compound	space group	theory	mean atomic volume [Å³/atom]
Ni9ZnBi2	P4/mmm	r²SCAN-L	13.0
Pd2Pt6Si	Immm	DFT (r2SCAN)	14.9